Computed values

Task: estimate the RPBE ΔSCF on r2SCAN+rVV10 geometries result for a surface Cu atom (bonded to 9 Cu, and to N and 2 Si of the adsorbate; level with the adsorbate-free surface's top heavy atom) beside intact adsorbed trisilylamine on bare (111)-oriented copper surface (coverage 1.14 per nm²) (remark: its lab check passed, but had no case like this).
Answer: core-level Cu 2p3/2 binding energy (from the Fermi level, calibrated to one measured line) 932.82 eV and core-level Cu 2p3/2 binding-energy shift (relative to the substrate's own line) 0.01 eV